Calculated properties

| formula | system | theory | remark | Gibbs free energy of TS3 (In-P bond cleavage) relative to the separated reactants at 25 °C [kJ mol⁻¹] |
|---|---|---|---|---|
| reaction of HBr with In(OH)2(H2O)–PH2 (model compound for InP) that cleaves the In–P linkage in aqueous solution | via initial addition of the incoming ligand to the metal, 1 M etchant as a preformed complex, 3 added explicit waters | ωB97M-V/SMD//B3LYP-D4 | this method missed its lab check; in ωB97M-V/SMD it lies below a neighboring minimum, so is no barrier from that side; includes the metal's uptake of water; the metal may hold too few waters | -36.9 |